First-principles data

PW91 gives Sn2SSe3 [C2] (remark: doubtful: it includes the strain energy of another functional's geometry) a formation energy of -0.30 eV/atom. MACE-MPA-0 (machine-learned potential) predicts that TaTiO4 [#119] (under uniaxial strain of +2% in the [100] direction) has a cell volume per atom of 12.5 Å³/atom. PBE+D3(BJ) predicts that HgGeN2 [#187] has a formation energy of 1.24 eV/atom. GGA-PBEsol predicts that Nb3Ru2Al7 [Fmmm] (-1% biaxial strain in the (100) plane) has a calculated band-gap energy of 0.00 eV. rVV10+U predicts that caesium hexafluoromanganate(IV) (Cs2MnF6) [#225] has a highest spin moment of any atom of 2.893 Bohr magnetons. PET-MAD-S 1.6 (machine-learned potential) gives Mo2TiTa [#10] a K0 of 160 GPa. PET-OMAD-S (machine-learned potential) gives In4SbBi3 [#51] (Pmma atomic arrangement with 50% mixed pairs) a formation energy of -0.01 eV/atom. MACE-MPA-0+D3(BJ) (machine-learned potential) predicts that Zn3MgO4 [#6] (P = 2 GPa) has a cell volume per atom of 11.9 Å³/atom.